{"compound": "monoclinic HfO2", "space_group": "P21/c", "system": "hydrogen-tungsten pair (H_i–W_Hf), charge 0, spin 1/2, about C1 symmetry, nucleus: O with 2 Hf at 2.04 to 2.14 Å, 1 W at 2.06 Å and 1 H at 2.07 Å, 2.06 Å from the atom with the most spin", "method": "r2SCAN on HSE06 geometries", "remark": "in a test radical the isotropic part was over 25% off the all-electron value", "Fermi contact hyperfine coupling a_iso of ¹⁷O [MHz]": -2.18, "uniaxial hyperfine constant b of the oxygen-17 nucleus (A∥ = a + 2b) [MHz]": -5.35}
{"compound": "sapphire (Al2O3)", "system": "gallium-chlorine pair (Ga_Al–Cl_O), charge 0, spin 1/2, about C1 symmetry, nucleus: O with 3 Al at 1.83 to 1.93 Å and 1 Ga at 1.98 Å, 1.98 Å from the atom with the most spin", "method": "PBEsol on HSE06 geometries", "remark": "this charge is never the stable one", "Fermi contact hyperfine coupling a_iso of ¹⁷O [MHz]": -122, "uniaxial hyperfine constant b of the oxygen-17 nucleus (A∥ = a + 2b) [MHz]": -15.7, "Voronoi atomic spin population ρ [electrons]": 0.103}
{"compound": "alpha-quartz SiO2", "space_group": "P3221", "system": "Ge on Si's site next to Mg on Si's site, charge -1, spin 1/2, about C1 symmetry, nucleus: O with 1 Si at 1.61 Å and 1 Ge at 1.74 Å, 2.86 Å from the atom with the most spin", "method": "PBEsol on HSE06 geometries", "remark": "HSE06, which gave the structure, may spread the hole too far", "Fermi contact hyperfine coupling a_iso of ¹⁷O [MHz]": 0.21, "uniaxial hyperfine constant b of the oxygen-17 nucleus (A∥ = a + 2b) [MHz]": -4.93, "nuclear quadrupole coupling constant of ¹⁷O [MHz]": -6.37, "Voronoi atomic spin population ρ [electrons]": 0.028}
{"compound": "hexagonal La2O3", "system": "substitutional nickel impurity at the lanthanum site (Ni_La), charge -1, spin 1, about C3v symmetry, nucleus: O with 5 La at 2.41 to 2.81 Å, 3.56 Å from the atom with the most spin, mean of 3 alike", "method": "DD-PBE0 on HSE06 geometries", "Fermi contact hyperfine coupling a_iso of ¹⁷O [MHz]": -0.43, "uniaxial hyperfine constant b of the oxygen-17 nucleus (A∥ = a + 2b) [MHz]": -0.46, "nuclear quadrupole coupling constant of ¹⁷O [MHz]": 1.39, "Voronoi atomic spin population ρ [electrons]": 0.003}
{"compound": "HfZrO4", "space_group": "Pc", "system": "Y on Hf's site next to interstitial H, polar orthorhombic phase, Hf and Zr in alternate (001) planes, charge -1, spin 1/2, about C1 symmetry, nucleus: O with 1 H at 1.02 Å, 1 Hf at 2.11 Å, 1 Zr at 2.24 Å and 1 Y at 2.38 Å, 3.44 Å from the atom with the most spin", "method": "PBEsol on HSE06 geometries", "remark": "this charge is never the stable one", "Fermi contact hyperfine coupling a_iso of ¹⁷O [MHz]": -77.6, "uniaxial hyperfine constant b of the oxygen-17 nucleus (A∥ = a + 2b) [MHz]": -9.86, "nuclear quadrupole coupling constant of ¹⁷O [MHz]": -5.90, "Voronoi atomic spin population ρ [electrons]": 0.063}
{"compound": "wurtzite ZnO", "space_group": "P63mc", "system": "Ir on Zn's site, charge +2, spin 1/2, about Cs symmetry, nucleus: O with 4 Zn at 1.93 to 1.98 Å, 4.87 Å from the atom with the most spin, mean of 2 alike", "method": "DD-PBE0 on HSE06 geometries", "remark": "sensitive to the k-mesh", "Fermi contact hyperfine coupling a_iso of ¹⁷O [MHz]": -1.39, "uniaxial hyperfine constant b of the oxygen-17 nucleus (A∥ = a + 2b) [MHz]": -0.49, "nuclear quadrupole coupling constant of ¹⁷O [MHz]": -0.46, "Voronoi atomic spin population ρ [electrons]": 0.002}
{"compound": "rutile GeO2", "system": "hydrogen-arsenic pair (H_i–As_Ge), charge +1, spin 1/2, about C1 symmetry, nucleus: O with 2 Ge at 1.86 to 1.93 Å and 1 As at 1.91 Å, 1.91 Å from the atom with the most spin", "method": "PBEsol on HSE06 geometries", "remark": "this charge is never the stable one", "Fermi contact hyperfine coupling a_iso of ¹⁷O [MHz]": -85.1, "uniaxial hyperfine constant b of the oxygen-17 nucleus (A∥ = a + 2b) [MHz]": -15.0, "nuclear quadrupole coupling constant of ¹⁷O [MHz]": 8.20, "Voronoi atomic spin population ρ [electrons]": 0.095}
{"compound": "monoclinic ZrO2", "system": "oxygen-tantalum pair (O_i–Ta_Zr), charge 0, spin 1/2, about C1 symmetry, nucleus: O with 2 O at 2.03 to 2.30 Å and 3 Zr at 2.11 to 2.38 Å, part of the defect and with the most spin", "method": "r2SCAN on HSE06 geometries", "remark": "this charge is never the stable one; in a test radical the isotropic part was over 25% off the all-electron value", "Fermi contact hyperfine coupling a_iso of ¹⁷O [MHz]": -88.7, "uniaxial hyperfine constant b of the oxygen-17 nucleus (A∥ = a + 2b) [MHz]": -91.4}
{"compound": "beta-Ga2O3", "space_group": "C2/m", "system": "Li on Ga's site next to Sn on Ga's site, charge +1, spin 1, on the Ga site with 4 O at a mean 1.84 Å and the Ga site with 6 O at a mean 2.00 Å, about Cs symmetry, nucleus: O with 2 Ga at 1.89 to 2.01 Å and 1 Li at 1.93 Å, with the most spin, mean of 2 alike", "method": "HSE", "Fermi contact hyperfine coupling a_iso of ¹⁷O [MHz]": -29.4, "uniaxial hyperfine constant b of the oxygen-17 nucleus (A∥ = a + 2b) [MHz]": -63.6, "nuclear quadrupole coupling constant of ¹⁷O [MHz]": -12.6, "η": 0.52, "Voronoi atomic spin population ρ [electrons]": 0.834, "s-orbital spin population in the atom's PAW sphere [electrons]": 0.013}
{"compound": "MgO", "system": "substitutional platinum impurity at the magnesium site (Pt_Mg), charge +1, spin 1/2, about D4h symmetry, nucleus: O with 5 Mg at 2.02 to 2.11 Å and 1 Pt at 2.26 Å, 2.26 Å from the atom with the most spin, mean of 2 alike", "method": "PBEsol on HSE06 geometries", "Fermi contact hyperfine coupling a_iso of ¹⁷O [MHz]": -93.7, "uniaxial hyperfine constant b of the oxygen-17 nucleus (A∥ = a + 2b) [MHz]": -26.8, "nuclear quadrupole coupling constant of ¹⁷O [MHz]": -3.02, "Voronoi atomic spin population ρ [electrons]": 0.169}
{"compound": "rutile SnO2", "space_group": "P42/mnm", "system": "Au on Sn's site, charge 0, spin 1/2, about C2h symmetry, nucleus: O with 2 Sn at 2.01 to 2.02 Å and 1 Au at 2.20 Å, 2.2 Å from the atom with the most spin, mean of 2 alike", "method": "DD-PBE0 on HSE06 geometries", "Fermi contact hyperfine coupling a_iso of ¹⁷O [MHz]": -103, "uniaxial hyperfine constant b of the oxygen-17 nucleus (A∥ = a + 2b) [MHz]": -35.2, "nuclear quadrupole coupling constant of ¹⁷O [MHz]": 7.81, "Voronoi atomic spin population ρ [electrons]": 0.215}
{"compound": "cubic Y2O3", "space_group": "Ia-3", "system": "Ca on Y's site next to Hf on Y's site, charge -1, spin 1/2, on the Y site with 6 O at a mean 2.28 Å and the Y site with 6 O at a mean 2.28 Å, about C1 symmetry, nucleus: O with 4 Y at 2.22 to 2.28 Å, 4.15 Å from the atom with the most spin", "method": "HSE", "Fermi contact hyperfine coupling a_iso of ¹⁷O [MHz]": -16.1, "uniaxial hyperfine constant b of the oxygen-17 nucleus (A∥ = a + 2b) [MHz]": -3.54, "nuclear quadrupole coupling constant of ¹⁷O [MHz]": -0.88, "η": 0.89, "Voronoi atomic spin population ρ [electrons]": 0.067, "s-orbital spin population in the atom's PAW sphere [electrons]": 0.002}
{"compound": "zircon-type ZrSiO4", "system": "vacancy-lanthanum pair (V_O–La_Zr), charge +2, spin 1/2, about C1 symmetry, nucleus: O with 1 Si at 1.64 Å and 2 Zr at 2.13 to 2.28 Å, 2.7 Å from the atom with the most spin", "method": "DD-PBE0 on HSE06 geometries", "remark": "the defect's images may have set the spin's place", "Fermi contact hyperfine coupling a_iso of ¹⁷O [MHz]": -5.25, "uniaxial hyperfine constant b of the oxygen-17 nucleus (A∥ = a + 2b) [MHz]": -2.34, "nuclear quadrupole coupling constant of ¹⁷O [MHz]": 3.19, "Voronoi atomic spin population ρ [electrons]": 0.012}
{"compound": "hafnon (HfSiO4)", "system": "titanium-phosphorus pair (Ti_Hf–P_Si), charge 0, spin 1/2, about C2v symmetry, nucleus: O with 1 Si at 1.63 Å, 1 Ti at 2.10 Å and 1 Hf at 2.25 Å, 2.1 Å from the atom with the most spin, mean of 2 alike", "method": "r2SCAN on HSE06 geometries", "remark": "in a test radical the isotropic part was over 25% off the all-electron value", "Fermi contact hyperfine coupling a_iso of ¹⁷O [MHz]": 6.25, "uniaxial hyperfine constant b of the oxygen-17 nucleus (A∥ = a + 2b) [MHz]": -0.12}